DFT results

Task: estimate the r2SCAN result for Cr7N (C2/m, monoclinic).
Answer: maximum local moment m_max 2.65 μ_B, magnetization 0.00 T and magnitude of the spin polarization at the Fermi level 0.00 %